Computed values

crystal & space group & case & theory & calculated maximum bandgap in the neighbourhood of the Fermi energy [eV] & calculated occupied-unoccupied gap [eV] \\
\hline
Ta4SrO11 & P6322 & oxygen-site silicon (site 3 of 3), 1 in 22 & hybrid DFT (HSE06) & 2.855 & 1.286 \\